Q: What does PET-OMAD-S+D3(BJ) (machine-learned potential) give for In2IBr (space group C2/m)?
A: The K<sub>0</sub> is 24 GPa.

Task: estimate the r2SCAN+D3(BJ) result for monoclinic TeAsBr (space group #12).
Answer: K<sub>0</sub> 25 GPa